{"formula": "Fe2PtAl", "sg": "F-43m", "xc": "DFT-r2SCAN", "colour parameter L*": 78, "color coordinate a*": 4, "color parameter b*": 5, "C*_ab": 6}